Within r²SCAN+rVV10, cation-codoped polar orthorhombic ZrO2 containing Y (12.5% of cation sites) and Ta (12.5% of cation sites) (fully relaxed, one Zr24Y4Ta4O64 SQS, uniform shift-across (SA) switching path through Pbcm, O passing through the cation planes) is found to have a volume per cation at the transition state of 33.41 Å^3 and a theoretical band gap E_g (at the transition state) of 4.0 eV.
the transition state of the gas-phase abstraction Ir(EtCp)(cod) + OH → Ir(cyclo[C(CHCH3)CHCHCHCH])(cod) + H2O (doublet path; cod: 1,5-cyclooctadiene) was studied in ωB97X-D3(BJ), where its breaking carbon–hydrogen bond distance equals 1.18 Å, its Mayer bond order of the breaking C–H bond equals 0.72, its length of the developing oxygen–hydrogen bond equals 1.40 Å and its BO_Mayer(O–H) of the forming bond equals 0.31.
Within rev-vdW-DF2, W(CO)6 on clean Mo(110) (adsorbed as the whole molecule, 0.89 per square nanometre) (remark: the same calculation in r2SCAN+rVV10 missed its lab check; partly dissociated, with a bond stretched by over 18%) is found to have an adsorption energy E_ads (negative = exothermic) of -4.75 eV.
Within LC-ωPBE-D3(BJ)/SMD//B3LYP-D4, OH⁻ attack on Si(OH)F2-F in water leading to Si–F cleavage (associative pathway, 3 additional explicit waters, etchant concentration 1 mol/L) (remark: this method missed its lab check; the change with temperature is unreliable) is found to have a log10 of the Eyring rate constant per bond (s⁻¹) at 80 °C and 1 M etchant of 5.7.